formula, space group, functional, remark, net spin moment [Bohr magnetons per atom]
Ga₁₁Co₄Mn₉, C2/m, r²SCAN, the magnetic order is undecided, 0.00